First-principles data

| Compound | Case | Theory | Remark | Result |
|---|---|---|---|---|
| GaN | vacancy-iron pair (VN–FeGa), spin magnetic moments of 4 and 5 μB in charge states +2 and +1, respectively | HISS | this method missed its lab check | (2+/+) thermodynamic transition level above the valence band edge 1.45 eV; (2+/+) thermodynamic transition level below the conduction band edge 2.61 eV |
| clean W(110) surface | one impact of a neutral 25 eV Ne atom, at normal incidence, lateral offsets 0.87 Å from W at the top and 0.84 Å from W 2.1 Å down from the top, surface at 0 K | r2SCAN molecular dynamics | one trajectory, not a mean | final kinetic energy of the remaining atoms after 252 fs 2.53 eV; change in potential energy ΔU at the end of the trajectory, t = 252 fs 2.69 eV; heat carried away to the surrounding material via damping during the entire 252 fs simulation 0.92 eV |